With r2SCAN+rVV10, we obtain for the band of the C-C stretch of CH bonded to two C and Hf (mixed with the bend of CH bonded to two C and Hf; the 2nd highest in wavenumber of 3 such; 6 modes per cell) at the reacting site after the step O-H* + Hf(MeCp)2Me(OMe) → O-Hf(MeCp)2(OMe)* + CH4 on low-cristobalite SiO$_{2}$(101) (single-silanol coverage: 4.9 nm⁻²) (supercell cross-section 1.6 nm²) (remark: the product may have lower forms) a mean length of the stretching bonds of 1.416 Å, a Cartesian force constant between the bond's two atoms (along the bond) of 29.0 eV/Å² and a share of the named motion in the band of 52 %.

With r2SCAN on r2SCAN+rVV10 geometries, we obtain for an F atom (bonded to Hf of the surface; accepting an H bond from O; one of 2 alike) of reacted F2 (split into 2 × F (on Hf)) on hydroxylated ($\bar{1}$11) surface of monoclinic HfO$_{2}$ with 2.3 terminal and 2.3 bridging OH groups per nm² (areal coverage of 0.76 per square nanometer) (remark: other products may be lower) a Bader charge of F (ground state) of -0.73 e, a Bader charge of F (with the core hole, counting its charge) of 0.02 e, an adsorbate's gain of Bader electrons with the core hole (which overstates the charge transfer) of 0.26 and a range of the initial-state F 1s shifts over the like atoms (highest less lowest) of 0.11 eV.

With transition-state theory on r2SCAN+rVV10, we obtain for the reaction H2(g) + Cl* → H* + HCl(g) (exchange with a surface group; the two bonds swap partners) at a surface Si atom on 4H-SiC(11$\bar{2}$0) that is otherwise covered with H (next to an H-covered C atom, in-plane cell area 1.07 nm²) (remark: not checked against measurements) a log10 of the rate of crossing the barrier in s⁻¹ (from the gas at 1 Torr, per free site, 1100 °C) of -4.2, a log10 of the rate of crossing the barrier in s⁻¹ (from the gas at 1 Torr, per free site, 1350 °C) of -2.9 and a log10 of the rate of crossing the barrier in s⁻¹ (from the gas at 1 Torr, per free site, 1600 °C) of -1.9.

With r2SCAN-D4/SMD//B3LYP-D4, we obtain for HF$_{2}$⁻ attack on a Ge(OH)$_{3}$-SiH$_{3}$ cluster representing SiGe with Ge–Si bond rupture in aqueous medium (microsolvated by 3 extra waters, 1 mol/L etchant, associative route) (remark: this method missed its lab check) a Gibbs energy of the reactant complex relative to the separated reactants (25 °C) of 2.4 kJ/mol, a Gibbs energy of the first transition state relative to the separated reactants (Ge-F forms, 25 °C) of 33.5 kJ/mol, a Gibbs energy of the first intermediate relative to the separated reactants (adduct, 25 °C) of 11.4 kJ/mol, a Gibbs energy of the second transition state relative to the separated reactants (Ge-Si breaks, 25 °C) of 137.4 kJ/mol, a Gibbs energy of the second intermediate relative to the separated reactants (with the bond broken and a new group on the center, 25 °C) of 126.6 kJ/mol and a Gibbs energy of the third transition state relative to the separated reactants (2 H transfers, 25 °C) of 133.7 kJ/mol.

Calculations on the reaction Zn(OCH3)* + F* + Si(CH3)3(OCH3)(g) → Zn(OCH3)2* + SiF(CH3)3(g) at a top Zn atom (originally bonded to 4 F and 1 O) on fluorinated wurtzite ZnO(10-10), with 11.9 F per nm² (1.34 nm² cell) with RPBE//r2SCAN+rVV10 (remark: not checked against measurements; the surface is metastable, as it has a lower form) yield a reaction energy of the ligand's uptake of 0.06 eV.

With rev-vdW-DF2//r2SCAN+rVV10, we obtain for the reaction Al(HCOO)2* + F* → Al vacancy + AlF(HCOO)2(g) at a top Al atom (originally bonded to 2 O and 2 F) on amorphous Al2O3 with 7.2 F per nm² (1.11 nm² cell) (remark: not checked against measurements; a state may be metastable; one patch of a glass that a learned potential made; the surface is metastable, as it has a lower form) a desorption energy of the etch product of 2.79 eV.

Calculations on the reaction C2H6* → C2H5* + H* on Al-terminated Al3Ti(110) with optB88-vdW//rev-vdW-DF2 (remark: the same calculation in rev-vdW-DF2 missed its lab check) yield an activation barrier from the adsorbed reactant of 1.65 eV and an energy of the transition state relative to the gas-phase reactant of 1.40 eV.

With ωB97X-D3(BJ), we obtain for gaseous Mo(O)EtCl (name: chloro(ethyl)oxomolybdenum) (remark: a ground state's spin is unsure) a zero-point energy of 1.845 eV.

With r2SCAN, we obtain for nickel displaced off-center from the zirconium lattice site in Al$_{3}$Zr (space group #139) (D0_23 structure) (remark: not checked against measurements) a formation energy relative to that of Ni's most stable site (extreme Al-rich limit, where a native defect costs no energy) of 0.00 eV, a formation energy relative to that of Ni's most stable site (extreme Zr-rich limit, where a native defect costs no energy) of 2.81 eV and a formation energy relative to that of Ni's most stable site (chemical potentials midway between their two extremes) of 0.94 eV.

Calculations on SrTiO$_{3}$ (perovskite) ((111) film coherently strained to SrMoO$_{3}$, space group Cc) with r2SCAN+rVV10 (remark: not checked against measurements; functionals give different space groups) yield an effective coordination number of Ti of 5.7, a largest displacement of Ti from its ideal site of 0.13 Å and a largest displacement of O from its ideal site of 0.13 Å.

Calculations on the reaction MoHOBr2* + H2 → MoH2OBr* + HBr on Si(100)-(2×1), with one H on each dimer atom, carrying the product of MoO2Br2 → MoOBr2(H)* + O* (with what it took from the surface in brackets) (surface cell area 1.18 nm², p = 10 Pa) with transition-state theory on r2SCAN+rVV10 (remark: not checked against measurements) yield a Arrhenius activation energy of the reaction from the adsorbed state (250 °C) of 0.77 eV, a log10 of the prefactor of the reaction from the adsorbed state in s⁻¹ (250 °C) of 9.7, a log10 of the rate constant of the reaction from the adsorbed state in s⁻¹ (250 °C) of 2.2, a log10 of the reverse rate constant in s⁻¹ (250 °C) of 9.4 and a log10 of the reaction probability per collision (250 °C) of -10.3.

With RPBE, we obtain for CrB-type ZrSi (remark: not checked against measurements) a squared Drude plasma energy (along a) of 10.4 eV², a squared Drude plasma energy (along b) of 11.7 eV² and a squared Drude plasma energy (along c) of 14.5 eV².

With rev-vdW-DF2, we obtain for atomic Cl adsorbed on Al-terminated θ-CuAl2(001) a zero-point energy change on adsorption of 0.02 eV, a net Bader charge on the adsorbate of -0.84 e, a work function change on adsorption (one adsorbate per 1.46 nm²) of 0.39 eV and a highest harmonic wavenumber of the adsorbate of 281 cm-1.

Calculations on Mn on Al's site at the top of the slip by 1/6[11-2] on (111) in Al (space group Fm-3m) with r2SCAN yield a magnetic moment of Mn (on the site nearest the fault plane) of 3.33 μB and a magnetic moment of Mn (far from the fault) of 3.24 μB.

Calculations on eta-MgZn$_{2}$ (structure optimized with r2SCAN) with HSE06 + Boltzmann transport with a constant mean free path (remark: not checked against measurements) yield a transverse orbital magnetoresistance Δρ/ρ (averaged over three axes, with field times mean free path at 100 T nm) of 4.4 %, a transverse orbital magnetoresistance Δρ/ρ (averaged over three axes, with field times mean free path at 1000 T nm) of 110 %, a longitudinal orbital magnetoresistance Δρ/ρ (averaged over three axes, with field times mean free path at 100 T nm) of 1.8 % and a longitudinal orbital magnetoresistance Δρ/ρ (averaged over three axes, with field times mean free path at 1000 T nm) of 27 %.

Calculations on an O atom (bonded to 1 Ga and 3 Zn; 3.27 Å from the defect) at an O vacancy (charge 0; the missing O was bonded to 4 Zn; nearest metals Zn at 1.7 Å, Zn at 1.8 Å, Zn at 2.0 Å, Zn at 2.1 Å and Zn at 2.8 Å) in amorphous In-Ga-Zn-O (In:Ga:Zn = 1:1:4) with LAK on r2SCAN geometries (remark: such values missed their lab check; a learned potential made the glass) yield a quadrupole coupling C_Q of ¹⁷O of 2.39 MHz.